[rev-vdW-DF2] α-cristobalite SiO2(101) surface with 4.9 single silanol groups per nm², band of the symmetric C-H stretch of CH3 bonded to In (2 modes per cell) at the reacting site after the step O-H* + InMe3 → O-InMe2* + CH4, 1.6 nm² supercell (remark: the product may have lower forms): mean length of the stretching bonds = 1.099 Å
[PBE0-D3(BJ)//ωB97X-D3(BJ)] the gas-phase dissociative ionization e⁻ + Ta(vinyl)Cl4 → Ta(vinyl)Cl3⁺ + Cl + 2 e⁻ (remark: not checked against measurements): thermochemical threshold energy at 0 K = 10.52 eV
[PBEsol (partly with r2SCAN force constants) + T-matrix and Boltzmann transport] InAs (indium monoarsenide), point defect Si(In), charge state +1, free-carrier scattering neglected (remark: the same calculation in r2SCAN missed its lab check on dopants that give free carriers; the defect's scattering is probably a little low; the host's gap nearly or wholly closes in this functional): threshold defect concentration (lowering the lattice thermal conductivity at 300 K by 10%) = 2.1e+19 cm⁻³, threshold defect concentration (lowering the lattice thermal conductivity at 300 K by 50%) = 3.8e+20 cm⁻³
[ωB97M-V//ωB97X-D3(BJ)] electron-attachment-induced cleavage of vapor-phase OsO2F into neutral OsOF and the atomic oxygen anion (remark: not checked against measurements; unsure, as CCSD(T) disagrees): thermochemical threshold energy at 0 K = 4.31 eV
[r2SCAN meta-GGA] a-In-Zn-O (cation ratio In:Zn = 1:1), O atom (bonded to 3 In and 1 Zn at 1.99 to 2.27 Å), quenched structure 2, no defects (remark: such values missed their lab check; a learned potential made the glass): quadrupole coupling C_Q of ¹⁷O = -0.99 MHz, field-gradient asymmetry η = 0.69
[B2GP-PLYP-D3(BJ)//ωB97X-D3(BJ)] gas-phase dissociative ionization e⁻ + SbH2(NEtMe) → SbH(NEtMe) + H⁺ + 2 e⁻ (remark: not checked against measurements): thermochemical threshold energy at 0 K = 16.12 eV
[r2SCAN+rVV10] copper (110) surface, bare before adsorption, with 2.8 × 10¹⁴ Br atoms/cm² adsorbed, surface unit cell of 0.72 nm²: mean Bader charge before the modification (surface Cu bonded to 1 Br of the added atoms) = 0.00 e, mean Bader charge after the modification (surface Cu bonded to 1 Br of the added atoms) = 0.18 e, mean length of the intact back bonds to Cu before the modification (surface Cu bonded to 1 Br of the added atoms) = 2.474 Å, mean length of the intact back bonds to Cu after the modification (surface Cu bonded to 1 Br of the added atoms) = 2.512 Å
[scalar-relativistic MP2] single gas-phase pair of neutral K and Tc atoms, most stable electronic state found, E = 0 for the dissociated atoms (remark: not checked against measurements): interaction energy (0.3 Å apart) = 5767.7 eV, interaction energy (0.35 Å apart) = 3991.3 eV, interaction energy (0.4 Å apart) = 2763.1 eV, interaction energy (0.45 Å apart) = 1978.9 eV, interaction energy (0.5 Å apart) = 1459.7 eV, interaction energy (0.6 Å apart) = 843.4 eV